We ran PBE+D4 on a neutral Al interstitial in GaAl4As5 [Imm2] (30-atom cell, from the pure elements) (remark: doubtful: it includes the strain energy of another functional's geometry) and found that its defect formation energy is 3.25 eV.

When neutral antisite Co on the Ta sublattice (Co_Ta) in TaIrCo₂ [P4/mmm, tetragonal] (32-atom cell) is calculated with DFT-PBEsol, the mean outward shift of the defect site's first shell of neighbours is -0.049 Å and the largest shift of a host atom is 0.062 Å.

When the neutral Ga vacancy (V_Ga) in InGaAl₂O₆ [R3, rhombohedral] (40-atom cell, from the pure elements) is calculated with DFT-PBEsol, the defect formation energy is 8.66 eV.

When neutral H in an interstitial position (Hᵢ) in rutile-type ruthenia (24-atom cell, Ru-rich) is calculated with PET-OMat-S (machine-learned potential), the defect formation energy is -0.02 eV.